Computed values

1. H interstitial in amorphous In-Ga-Zn-O (In:Ga:Zn = 4:1:1), structure 3, 174 atoms per cell: r2SCAN + transition-state theory (remark: a learned potential made the glass; the activation energy is too high, to judge by measurements) diffusion activation energy of the defect (charge state +1, 100–400 °C) 1.17 eV, base-10 logarithm of the diffusivity prefactor D$_0$ in cm²/s in the +1 charge state, 100–400 °C -1.9
2. H interstitial in amorphous SnO$_2$, structure 3, 156 atoms per cell: HSE06 + transition-state theory with r2SCAN prefactors (remark: a learned potential made the glass; the activation energy is too high, to judge by measurements on In-Ga-Zn oxides) diffusion activation energy of the defect (charge state +1, 100–400 °C) 1.10 eV, base-10 logarithm of the diffusivity prefactor D$_0$ in cm²/s in the +1 charge state, 100–400 °C -2.5
3. H interstitial in amorphous In-W-O (In:W = 5:1), structure 6, 165 atoms per cell: r2SCAN + transition-state theory (remark: a learned potential made the glass; the activation energy is too high, to judge by measurements on In-Ga-Zn oxides) diffusion activation energy of the defect (charge state +1, 100–400 °C) 1.26 eV, base-10 logarithm of the diffusivity prefactor D$_0$ in cm²/s in the +1 charge state, 100–400 °C -0.5
4. H interstitial in amorphous In-Ga-Mg-O (In:Ga:Mg = 1:1:1), structure 2, 154 atoms per cell: DD-PBE0 + transition-state theory with r2SCAN prefactors (remark: a learned potential made the glass; the activation energy is too high, to judge by measurements on In-Ga-Zn oxides) diffusion activation energy of the defect (charge state +1, 100–400 °C) 0.94 eV, base-10 logarithm of the diffusivity prefactor D$_0$ in cm²/s in the +1 charge state, 100–400 °C -2.5
5. interstitial H in amorphous In-Ga-Sn-Zn oxide (In:Ga:Sn:Zn = 2:1:1:2), 145-atom sample no. 6: HSE06 + transition-state theory with r2SCAN prefactors (remark: a learned potential made the glass; the activation energy is too high, to judge by measurements on In-Ga-Zn oxides) diffusion activation energy of the defect (charge state +1, 100–400 °C) 1.65 eV, base-10 logarithm of the diffusivity prefactor D$_0$ in cm²/s in the +1 charge state, 100–400 °C 0.1
6. H interstitial in amorphous Sn-Zn-O (Sn:Zn = 1:1), structure 5, 155 atoms per cell: HISS + transition-state theory with r2SCAN prefactors (remark: a learned potential made the glass; the activation energy is too high, to judge by measurements on In-Ga-Zn oxides) diffusion activation energy of the defect (charge state +1, 100–400 °C) 1.25 eV, base-10 logarithm of the diffusivity prefactor D$_0$ in cm²/s in the +1 charge state, 100–400 °C -1.4